First-principles data

Within r2SCAN, Ni7Cu2Be3Si2 [R-3m, No. 166] is found to have a magnetic moment per atom of 0.0 μB per atom.
Within rev-vdW-DF2, BaMg4Sb2Te2 [R-3m, No. 166] is found to have a magnetic moment per atom of 0.0 μB per atom.
PdPb [P63/mmc, No. 194] was studied in PBEsol, where its magnetic moment per atom equals 0.0 μB per atom.
ordered Hf0.5Ti0.5Ir3 [P4/mmm, No. 123] was studied in r2SCAN, where its magnetic moment per atom equals 0.0 μB per atom.
Within r2SCAN+rVV10, MnGeTe2 [Pm, No. 6] is found to have a magnetic moment per atom of 0.0 μB per atom.
NaGa(SeO3)2 [Pnma] was studied in r2SCAN, where its magnetic moment per atom equals 0.0 μB per atom.
Within HSE06+D3, Li3(NH2)2Br [Immm] is found to have a magnetic moment per atom of 0.0 μB per atom.
Within r2SCAN+rVV10, ordered Cd0.5Zn0.5Te [P-4m2, No. 115] is found to have a magnetic moment per atom of 0.0 μB per atom.